{"compound": "solution-phase Si–Br scission by HF (halogen-etched silicon model cluster Si(SiH₃)₃–Br, water as solvent)", "system": "2 further explicit waters, etchant at 1 mol/L, associative path", "method": "ωB97M-V/C-PCM//B3LYP-D4", "remark": "this method missed its lab check", "Gibbs energy barrier at 25 °C (largest rise from the reactants or any minimum reached first) [kJ/mol]": 58.8, "log10 of the Eyring rate per bond in s⁻¹ (25 °C, 1 mol/L of etchant)": 2.5}